First-principles data

SnHfSiO6 (P2) (+3% uniaxial strain along [010]) was studied in LDA, where its electron effective mass equals 0.77 m₀.

Within PBE, Tm4CoGa6Al6 (Im-3m) is found to have an average volume per atom of 18 Å3/atom.

Within WC, Li2PbHfSe4 (Pmm2) (at 2 GPa) is found to have an average volume per atom of 22 Å3/atom.

Within LDA, B3 aluminum monophosphide is found to have a static dielectric constant ε0 of 10. In the lab, it shows a static permittivity of 9.8 (300 K).